Fe grain boundary (bcc, Σ17, symmetric tilt, plane (530), axis [001]) by RPBE (remark: not checked against measurements) -> work of separation, W_sep 3.10 J m-2
wurtzite AlN alloyed with Zn and W at 6.25% and 2.08% of the cation sites, respectively, zero pressure, one Al44Zn3WN48 SQS, single-domain state by DFT-LDA (remark: not checked against measurements) -> piezoelectric stress constant e33 1.72 C m⁻², piezoelectric stress constant e31 -0.67 C m⁻², piezoelectric stress constant e15 -0.34 C m⁻², effective piezoelectric stress coefficient e31,f of a clamped film -1.25 C m⁻²